First-principles data

formula & system & theory & remark & result \\
\hline
the gas-phase reaction Zr(NiPr2)(OMe)3 → Zr(OMe)3 + NiPr2 & - & a collision-limit estimate on CCSD(T)//PBE0-D3(BJ) & not checked against measurements & log10 k∞ (s⁻¹), upper bound, 200 °C -19.7; log10 k∞ (s⁻¹), upper bound, 300 °C -12.7; log10 k∞ (s⁻¹), upper bound, 400 °C -7.8 \\
H/ML-MoS₂ at 5.7 H per nm² & removal of one surface atom as H2S(g), 1.40 nm² surface cell & rev-vdW-DF2//r2SCAN+rVV10 & not checked against measurements; an upper bound; this coverage is unstable against its neighbours, or a lower structure was missed & ΔE_removal at the most favorable site found, with any ligands drawn from the surface -1.59 eV \\
Pt(111), with a quarter layer of O in fcc hollows (2×2) & etch step HBr(g) → Br (on 1 Pt) + H (on 1 O) (HBr splitting its H-Br bond, starting over Pt and O), 1.07 nm² surface cell & r2SCAN+rVV10 & its electronic state is in doubt & zero-point correction to the adsorption energy before reaction 0.04 eV; ZPE(product) − ZPE(separated reactants) 0.15 eV \\
free-standing (101) slab of polar orthorhombic (Pca21) Hf₀.₅Zr₀.₅O₂ with 8 cation layers & polar along c, Hf and Zr ordered in alternate layers, positive face carrying 1 extra OH⁻ and negative face 1 extra H⁺ per 37 Å² & r2SCAN+rVV10 & not checked against measurements & average M–O_2c bond length on the negative polar face 1.98 Å; mean QTAIM charge of O coordinated by 2 cations at the negative-polarization surface -1.24 e; average M–O_3c bond length on the negative polar face 2.15 Å; mean QTAIM charge of O coordinated by 3 cations at the negative-polarization surface -1.32 e; average cation–OH bond length for 2-fold coordinated OH on the negative polar surface 2.23 Å; average net Bader charge of 2-fold cation-coordinated OH at the negative polar surface -0.71 e \\